HF on hydroxyl-covered α-Al2O3 (1-102) with μ1-OH and bridging OH densities of 4.1 and 4.1 nm⁻², respectively, coverage 0.82 per nm², reacted: split into F (on Al) and H (on O), 1 F-H bond opened by r2SCAN+rVV10 -> net Bader charge on the adsorbate's original atoms -0.22 e, vacuum-level change caused by the adsorbate 0.03 eV
gas-phase dissociative ionization e⁻ + SnF4(OMe2) → SnF3(OMe2)⁺ + F + 2 e⁻ by ωB97M-V//ωB97X-D3(BJ) (remark: not checked against measurements) -> thermodynamic energy threshold E_thr at 0 K 12.46 eV
the reaction Al(CH3CH(CH2)CH3)2(Me-amd)* → Al(CH3CH(CH2)CH3)2* + Me-amd* on Al/Ir-terminated IrAl(110), Me-amd: N,N'-dimethylacetamidinate by RPBE//rev-vdW-DF2 (remark: the saddle has no imaginary mode on a rigid slab; the top lies below the separated reactants or products) -> transition-state energy relative to the adsorbed reactant -0.05 eV, saddle-point energy with respect to the gaseous reactant 0.03 eV
indium gallium oxide (amorphous, 1 In per 1 Ga), O atom (bonded to 1 In and 2 Ga at 1.84 to 2.16 Å), non-defective cell, melt-quench realization 4 by r²SCAN (remark: such values missed their lab check; a learned potential made the glass) -> oxygen-17 quadrupolar coupling C_Q 3.96 MHz, asymmetry parameter η of the electric field gradient tensor 0.67
CHNH2 adsorbed on the Al/Sc-terminated Al3Sc(111) surface by RPBE//rev-vdW-DF2 (remark: the same calculation in rev-vdW-DF2 missed its lab check) -> ΔE_f (vs. CH4(g), NH3(g), H2(g)) 1.44 eV
amorphous MgAl2O4, reaction Mg-O + H2O → Mg-OH + H-O of one molecule with one Mg-O bond, at one 2.05 Å bond picked as typical, with the attacked Mg bonded to 5 O, and the leaving O to 3 Al and 1 Mg at angles of 96°, 111° and 114° to the bond by r2SCAN+rVV10 (remark: this method missed its lab check on reaction energies; a learned potential made the glass; other bonds change too; the search is unsure in glasses with a metal; the attacked bond doesn't fully break) -> overall reaction energy from the free gas molecule and guest-free glass to the product (negative if downhill) 0.63 eV
dissociative electron capture by gaseous SeCl(SH) to give Se(SH)⁻ and atomic chlorine by CCSD(T)//ωB97X-D3(BJ) (remark: not checked against measurements) -> thermodynamic energy threshold E_thr at 0 K 0.37 eV
rearranged form of amorphous Si3N4 with NH2 and NH, one impact of a neutral 15 eV Ar atom, incident along the normal, on a line that passes 1.12 Å from N 4.2 Å below the top and 0.41 Å from Si 5.2 Å below the top, slab at 0 K, at the moment of the greatest force on the projectile by r2SCAN molecular dynamics (remark: one trajectory, not a mean; a learned potential made the glass) -> force acting on the projectile 11.8 eV/Å, distance from the impinging particle to its closest nitrogen neighbor 1.99 Å, projectile position along the inward surface normal, with the highest host atom as zero 2.92 Å
one Rh atom on a free-standing GaSe monolayer missing one Se atom from its upper face by HSE06+rVV10 on r2SCAN+rVV10 geometries (remark: the same calculation in r2SCAN+rVV10 missed its lab check) -> binding energy at the most stable site, relative to the free atom (positive = bound) 6.40 eV, relative energy of the permeation transition state (reference: isolated atom) -2.52 eV, energy at the most stable site relative to an adatom on the pristine sheet -3.99 eV, energy at the top of the pass-through path measured from the adatom state on the pristine monolayer -0.11 eV
InGaZnO4 (amorphous, low density, 5.53 g/cm³), Ga atom (with a share of the trapped electrons; neighbours O at 1.87, 1.91, 2.09 and 2.10 Å; nearest metal Zn at 2.50 Å; 1.81 Å from the defect) at an O vacancy (charge 0; the missing O was bonded to 1 Ga and 3 Zn; nearest metals Zn at 1.7 Å, Ga at 1.8 Å, Zn at 2.2 Å, Zn at 3.3 Å and Zn at 3.5 Å) by r2SCAN ΔSCF (remark: not checked against measurements; a learned potential made the glass) -> Ga 2p binding energy relative to the average for gallium in the defect-free film -0.71 eV
amorphous 4:2:3 indium-gallium-zinc oxide, O atom (bonded to 4 In; 3.19 Å from the defect) at interstitial H (charge +1; as a hydroxyl; nearest metals In at 2.6 Å, In at 2.6 Å, In at 2.7 Å, Ga at 2.8 Å and In at 3.0 Å) by r²SCAN (remark: such values missed their lab check; a learned potential made the glass) -> oxygen-17 quadrupolar coupling C_Q 2.86 MHz, asymmetry parameter η of the electric field gradient tensor 0.49
SiH2Cl adsorbed on Si-terminated tetragonal MoSi2(112) precovered with 12.1 O per nm², 1.24 nm² cell by rev-vdW-DF2 (remark: this method missed its lab check on clean surfaces; the surface itself rearranges; the layer has a lower arrangement that the search missed; may include a further rebuilding of the surface) -> ΔE_f (vs. SiH4(g), HCl(g), H2(g)) -1.11 eV